Sc2ZrZnN (space group P4/mmm) by r²SCAN -> density of states within about 0.2 eV of the Fermi energy 0.373 states/eV per atom, ħω_p (directional average) 3.191 eV, in-plane Drude plasma frequency 2.735 eV, Drude plasma energy ħω_p along the c axis 3.948 eV, directionally averaged resistivity–mean free path product 20.48 10⁻¹⁶ Ω m², product of resistivity and electron mean free path in the ab plane 25.91 10⁻¹⁶ Ω m²
Bi1 Ga4 N1 P2 (space group Pmm2) by WC -> density of states within about 0.2 eV of the Fermi energy 0.231 states/eV per atom